Calculated properties

## hydroxylated m-ZrO2(-111) slab carrying 4.5 bridging OH per nm², reaction C6H11* + H2 → C6H12 + H* at a full inhibitor layer of 3-hexyne (bound by hexyne + H* → C6H11*; 3.0 per nm²), simulation cell cross-section 1.33 nm²
HSE06-D3(BJ)//r2SCAN+rVV10 results
remark: r2SCAN+rVV10 missed its lab check on layers' densities and losses; the reference surface relaxed to a lower form
apparent activation energy relative to the separated reactants: 2.60 eV
reaction energy to the adsorbed products, relative to the separated reactants: -0.54 eV
reaction energy including product desorption, relative to the separated reactants: 0.15 eV
by-product desorption energy: 0.69 eV

## clean Ru(0001) surface, reaction HfCl4 → HfCl3* + Cl* at a full inhibitor layer of pyridine (bound by pyridine → pyridine*; 2.5 per nm²), simulation cell cross-section 1.57 nm²
rev-vdW-DF2//r2SCAN+rVV10 results
remark: not checked against measurements; the inhibitors move aside, over an unknown barrier
apparent activation energy relative to the separated reactants: -0.72 eV
ΔE‡ (from the adsorbed state): 0.24 eV
ΔE_TS = E_TS(with inhibitor) − E_TS(without inhibitor), best site on each surface: 1.60 eV
reaction energy to the adsorbed products, relative to the separated reactants: -1.68 eV